[DFT (PBE)] Ni2ZnGa in Pmm2, orthorhombic, uniaxially strained by +0.75% along [001]: density of states N(E) averaged over approximately EF ± 0.4 eV = 0.521 states/eV per atom, strain energy per atom = -0.001 meV/atom, uniaxial stress σ (positive in tension) = 0.007 GPa
[PBEsol+SOC] TiMo2VTe8 in Pm, monoclinic: density of states N(E) averaged over approximately EF ± 0.4 eV = 0.527 states/eV per atom
[SCAN] orthorhombic TiNiSi in Pnma, orthorhombic: density of states N(E) averaged over approximately EF ± 0.4 eV = 0.486 states/eV per atom
[DFT-LDA] ScBN2 in P-6m2, hexagonal: density of states N(E) averaged over approximately EF ± 0.4 eV = 0.281 states/eV per atom
[rVV10] GeGa3SbS7 in P3m1: density of states N(E) averaged over approximately EF ± 0.4 eV = 0.114 states/eV per atom
[rev-vdW-DF2] Cu3S2Se in P-6m2, -1.2% uniaxial strain along [0001]: density of states N(E) averaged over approximately EF ± 0.4 eV = 0.314 states/eV per atom
[r2SCAN+rVV10] W3SnS6Se2 in Pm, monoclinic: density of states N(E) averaged over approximately EF ± 0.4 eV = 0.166 states/eV per atom
[r2SCAN meta-GGA] Ti8Si5Ge3 in P2/m, monoclinic, +1.5% biaxial strain parallel to (001): density of states N(E) averaged over approximately EF ± 0.4 eV = 0.520 states/eV per atom